Calculated properties

1. VSn4Te10 (P-3m1), uniaxial strain ∥ [11-20]: -3%: rVV10 volume 31.8 Å³ per atom
2. AgIn (Pm-3m): r2SCAN density of states within about 0.2 eV of the Fermi level 0.374 states/eV per atom, mean Fermi velocity 12.47 10⁵ m/s, energy relative to the P4mm structure 32.36 meV/atom
3. C3H7NO2 (P-1), at 2 gigapascals: HSE06+D3 computed band gap 7.57 eV
4. HfNbF6 (Fm-3m): SevenNet-0 (machine-learned potential) energy of formation -3.00 eV per atom
5. SnPt3S3Se5 (Pm), (001) biaxial strain, ε = +1%: MS0 computed band gap 0.45 eV
6. Ir4CuNi3 (Amm2): r2SCAN density 16.44 g/cm³, mean distance to the nearest neighbour 2.566 Å
7. Fe2Co2Al (R-3m): PET-OMat-S (machine-learned potential) energy of formation -0.24 eV per atom
8. Y2C3N6 (R-3c), (0001) biaxial strain, ε = +2.4%: HSE06 computed smallest direct gap 5.317 eV, energy relative to the unstrained cell 5.289 meV/atom, mean in-plane stress, positive in tension 2.288 GPa
9. Zr3Fe8Zn (R3m), no spin: PBEsol volume 12.8 Å³ per atom
10. C10H4Br2N4S4 (P21/c): HISS computed band gap 2.05 eV
11. PbGe2Se3 (P21/m): PBEsol energy of formation -0.25 eV per atom
12. MgGa2SSe3 (P1), -1% uniaxial strain along [001]: r2SCAN energy relative to the unstrained cell 0.488 meV/atom, uniaxial stress, positive in tension -0.572 GPa